Q: What does PBEsol give for Ti4WIn3 (P4/mmm, tetragonal)?
A: The resistivity at 300 K is 86 μΩ cm.

Task: estimate the PBEsol result for Hf3Rh (Fm-3m, cubic) (same cell size and shape as Nb3Rh).
Answer: resistivity at 300 K 21 μΩ cm

Q: What does PBEsol give for Ca3MgAg2 (P4/mmm, tetragonal)?
A: The resistivity at 300 K is 14 μΩ cm.

Q: What does r2SCAN give for TiNbMoZn (P4mm, tetragonal)?
A: The resistivity at 300 K is 42 μΩ cm.